Simulation summary

compound & space group & case & method & result \\
\hline
GeMg$_2$SiSr$_2$ & P4mm & under uniaxial strain of -0.75% in the [110] direction & HSE06 & wavenumber of the lowest-lying optical phonon at the Brillouin zone centre (negative if imaginary) 95.34 cm-1 \\
intermetallic Ca$_2$AuCu & Amm2 & - & PBEsol & wavenumber of the lowest-lying optical phonon at the Brillouin zone centre (negative if imaginary) 91.63 cm-1; electron-phonon coupling strength λ 0.221; mean free path of electrons at 300 K 13.68 nm \\
intermetallic ScAgGa & P$\bar{6}$m2 & under uniaxial strain of +1.5% in the [1$\bar{1}$00] direction & PET-MAD-S 1.6 (machine-learned potential) & wavenumber of the lowest-lying optical phonon at the Brillouin zone centre (negative if imaginary) 76.15 cm-1 \\
intermetallic WPd$_2$ & Immm & biaxially strained by +2% in the (001) plane & EAM (force field) & wavenumber of the lowest-lying optical phonon at the Brillouin zone centre (negative if imaginary) 72.85 cm-1 \\
calcium gallium aluminum sulfide CaGaAlS$_4$ & P4/nbm & - & PET-MAD-S 1.6 (machine-learned potential) & wavenumber of the lowest-lying optical phonon at the Brillouin zone centre (negative if imaginary) 75.43 cm-1; mean κ$_{lat}$ (T = 300 K) 2.566 W/(m K); phonon thermal conductivity κ$_{ph}$ in the plane normal to c at 300 K 1.614 W/(m K); lattice contribution to the c-axis thermal conductivity at 300 K 4.470 W/(m K); average lattice thermal conductivity of the isotopically pure crystal at 300 K 2.584 W/(m K) \\
S$_2$SeTe$_2$Zn$_5$ & Cm & - & PBEsol & wavenumber of the lowest-lying optical phonon at the Brillouin zone centre (negative if imaginary) 48.67 cm-1 \\
Sb2SSeTe & P21/m & +3% biaxial strain in the (010) plane, other dimensions held & rVV10 & wavenumber of the lowest-lying optical phonon at the Brillouin zone centre (negative if imaginary) 28.29 cm-1 \\
GaGe$_2$Sb & I$\bar{4}$2d & - & r²SCAN & wavenumber of the lowest-lying optical phonon at the Brillouin zone centre (negative if imaginary) 64.72 cm-1 \\
epsilon-Ti2N & P42/mnm & -3% biaxial strain in the (110) plane & PBEsol & wavenumber of the lowest-lying optical phonon at the Brillouin zone centre (negative if imaginary) 45.56 cm-1 \\
fluorite-type PtSn$_2$ & - & - & PET-OMAD-S (machine-learned potential) & wavenumber of the lowest-lying optical phonon at the Brillouin zone centre (negative if imaginary) 128.4 cm-1 \\
intermetallic Ti$_5$VNiPd & Pmm2 & - & PBEsol & wavenumber of the lowest-lying optical phonon at the Brillouin zone centre (negative if imaginary) 147.8 cm-1 \\
Al$_5$NP$_4$ & I$\bar{4}$ & - & r²SCAN & wavenumber of the lowest-lying optical phonon at the Brillouin zone centre (negative if imaginary) 177.7 cm-1; mean κ$_{lat}$ (T = 300 K) 58.52 W/(m K); phonon thermal conductivity κ$_{ph}$ in the plane normal to c at 300 K 59.55 W/(m K); lattice contribution to the c-axis thermal conductivity at 300 K 56.45 W/(m K); average lattice thermal conductivity of the isotopically pure crystal at 300 K 58.52 W/(m K) \\